Calculated properties

DFT-r2SCAN predicts that the coincidence interface of tetragonal WSi2(110) with Ti-terminated TiN(111) (matched at 4:9 surface cells, rotated by 0.2°, TiN strained by 1.2% and 0.4%) (remark: this method missed its lab check; an idealized interface; its electronic or magnetic state is unsure) has a thermodynamic work of adhesion of 4.49 J/m².
DFT-PBEsol predicts that the Al(111)/WSi2(110) heterointerface (fcc Al, C11b WSi2) (stacking from bottom to top, 7:3 coincidence cell, strain ≤ 2.6%, close-packed rows rotated by 19° from one crystal to the next) (remark: the same calculation in r2SCAN missed its lab check; an idealized interface) has a work of adhesion between bottom Al and top WSi2 of 2.66 J/m².
DFT-PBEsol predicts that the hcp Ru(0001) / 7 atomic planes of Ta-terminated WC-type TaN(0001) / hcp Ru(0001) junction (bottom-up layer order, 16:13:16 surface meshes in the common cell, largest strain 1.4%, in-plane misorientation of close-packed rows 14° between layers 1 and 2 and 14° between layers 2 and 3) (remark: the same calculation in r2SCAN missed its lab check; an idealized interface) has a work of adhesion Wad of the interface between TaN and the top Ru layer of 5.75 J/m².
DFT-PBEsol predicts that the hcp Ru(0001) / 7 atomic planes of N-terminated rock-salt TiN(111) / bcc Mo(110) junction (bottom-up layer order, 15:12:14 surface meshes in the common cell, largest strain 3.8%, in-plane misorientation of close-packed rows 19° between layers 1 and 2 and 0° between layers 2 and 3) (remark: the same calculation in r2SCAN missed its lab check; an idealized interface) has a work of adhesion Wad between the bottom Ru layer and the TiN of 3.26 J/m² and a work of adhesion Wad of the interface between TiN and the top Mo layer of 5.49 J/m².